Formula  Symmetry  Functional  Result
Cr₂SeSBr₂  Pmm2, orthorhombic  r2SCAN+rVV10  enthalpy of formation -0.99 eV per atom
PuI₃Br  Imma, orthorhombic  r2SCAN+rVV10  average Bader volume of Pu 20.8 Å3; average Bader volume of I 49.6 Å3; average Bader volume of Br 39.3 Å3
EuIr2P2  P3221  r2SCAN shifted to the HSE06 gap  ordinary index n_o at 589 nm (E ⊥ c) 4.34; refractive index for 589 nm light polarised parallel to the c-axis 3.87
NiFeSnO₄ (nickel iron tin oxide)  Imma, orthorhombic  r2SCAN+U  hull distance 34 meV/atom; mass per unit volume 6.05 g/cm³; ΔE_f with SOC -1.604 eV per atom